Computed values

B5PAs2Sb2 [No. 119]
functional: PBEsol
minimum optical phonon frequency ω_min at the Γ point (imaginary modes negative): 97.42 cm⁻¹

TiSi [No. 65], uniaxial [001] strain of +1%
functional: r²SCAN
minimum optical phonon frequency ω_min at the Γ point (imaginary modes negative): 145.3 cm⁻¹

Ru2AgCu3 [No. 38]
functional: PET-OMat-S (machine-learned potential)
minimum optical phonon frequency ω_min at the Γ point (imaginary modes negative): 53.19 cm⁻¹

Nb2VMo [P4/mmm]
functional: MACE-MPA-0 (machine-learned potential)
minimum optical phonon frequency ω_min at the Γ point (imaginary modes negative): 121.1 cm⁻¹

SrZnTi2N4 [P4mm]
functional: MACE-MPA-0+D3(BJ) (machine-learned potential)
minimum optical phonon frequency ω_min at the Γ point (imaginary modes negative): -226.6 cm⁻¹

CsMg2Cd2As3 [No. 47]
functional: SevenNet-l3i5 (machine-learned potential)
minimum optical phonon frequency ω_min at the Γ point (imaginary modes negative): 29.38 cm⁻¹

V4W3 [No. 139]
functional: PET-OMat-S (machine-learned potential)
minimum optical phonon frequency ω_min at the Γ point (imaginary modes negative): 53.36 cm⁻¹

AgLiZnGeTe4 [No. 82]
functional: PET-OMAD-S (machine-learned potential)
minimum optical phonon frequency ω_min at the Γ point (imaginary modes negative): 47.62 cm⁻¹

Hg6S3Se2Te [No. 160]
functional: MACE-MPA-0 (machine-learned potential)
minimum optical phonon frequency ω_min at the Γ point (imaginary modes negative): 15.34 cm⁻¹

NpP [P-6m2]
functional: PBEsol
minimum optical phonon frequency ω_min at the Γ point (imaginary modes negative): 227.5 cm⁻¹

Mn6O [P-31m]
functional: PET-OMat-S (machine-learned potential)
remark: doubtful: it relaxed to a cell whose proportions differ from the given one's by over 8%
minimum optical phonon frequency ω_min at the Γ point (imaginary modes negative): 97.28 cm⁻¹

Fe3SiO [Cmcm]
functional: PBEsol
minimum optical phonon frequency ω_min at the Γ point (imaginary modes negative): 97.37 cm⁻¹